First-principles data

When SiCl<sub>4</sub>/CoSi<sub>2</sub>(111) (Si termination, CO precoverage 3.6 nm⁻²) (surface cell area 1.12 nm²) is calculated with rev-vdW-DF2 (remark: this method missed its lab check on clean surfaces), the E<sub>ads</sub> (negative if bound) is -0.47 eV and the ΔE<sub>ads</sub> relative to the clean surface (positive = weaker adsorption) is -0.07 eV. When Pt(MeCp)Me3 adsorbed on bare In0.5Ga0.5As(110) (coverage 0.69 per nm², intact) is calculated with HSE06-D3//r²SCAN+rVV10 (remark: the same calculation in r2SCAN+rVV10 missed its lab check; partly dissociated, with a bond stretched by over 18%; the alloy is an ordered stand-in), the adsorption energy E<sub>ads</sub> (negative = exothermic) is -1.28 eV. When hexafluoroacetylacetone (enol) adsorbed on aminated monoclinic HfO2(001), with 3.8 bridging NH2 and 3.8 bridging OH per nm² (molecular adsorbate, areal density 0.95 nm⁻²) is calculated with ωB97M-V//r²SCAN+rVV10 (remark: not checked against measurements; the surface is metastable, as it has a lower form; at best metastable, as a reacted form is lower in r2SCAN+rVV10; a bond of the surface opens), the adsorption energy E<sub>ads</sub> (negative = exothermic) is -1.34 eV. When Al(CH<sub>3</sub>CH(CH<sub>2</sub>)CH<sub>3</sub>)Cl<sub>2</sub>* on Al/Ru-terminated RuAl(110) is calculated with optB88-vdW//rev-vdW-DF2 (remark: the same calculation in rev-vdW-DF2 missed its lab check), the E<sub>ads</sub> (negative if bound) is -2.58 eV and the formation energy relative to Al(s), CH<sub>4</sub>(g), HCl(g) and H<sub>2</sub>(g) is -2.45 eV. We ran optB88-vdW//rev-vdW-DF2 on HCOOH adsorbed on Mo(110) precovered with 1.1 PhMe per nm² (surface cell area 1.75 nm²) (remark: the same calculation in rev-vdW-DF2 missed its lab check on clean surfaces) and found that its E<sub>ads</sub> (negative if bound) is -1.72 eV. When Sn(NMe2)4 adsorbed on a free monolayer of WSe2 (molecular adsorbate, areal density 0.66 nm⁻²) is calculated with RPBE-D3//r²SCAN+rVV10 (remark: not checked against measurements), the adsorption energy E<sub>ads</sub> (negative = exothermic) is -0.86 eV. When O<sub>3</sub> on Rh(211) with 1.7 hfac nm⁻² preadsorbed (1.78 nm² cell, hfac: hexafluoroacetylacetonate) is calculated with optB88-vdW//rev-vdW-DF2 (remark: the same calculation in rev-vdW-DF2 missed its lab check on clean surfaces; it may split as it lands; the layer has a lower arrangement that the search missed; the search may have missed a lower arrangement of the layer), the E<sub>ads</sub> (negative if bound) is -3.11 eV. We ran optB88-vdW//rev-vdW-DF2 on Ir(MeCp)(cod) adsorbed on Ir(111) precovered with 5.0 O per nm² (1.61 nm² cell, cod: 1,5-cyclooctadiene) (remark: the same calculation in rev-vdW-DF2 missed its lab check on clean surfaces) and found that its E<sub>ads</sub> (negative if bound) is -1.65 eV and its ΔE<sub>ads</sub> relative to the clean surface (positive = weaker adsorption) is -0.28 eV. We ran r²SCAN+rVV10 on SiF<sub>4</sub> over fluorinated rutile SnO<sub>2</sub>(110) bearing F at 4.7 nm⁻² in terminal and 4.7 nm⁻² in bridging sites (molecular adsorbate, areal density 0.78 nm⁻²) (remark: not checked against measurements; depends on the slab's thickness) and found that its adsorption energy E<sub>ads</sub> (negative = exothermic) is -0.40 eV.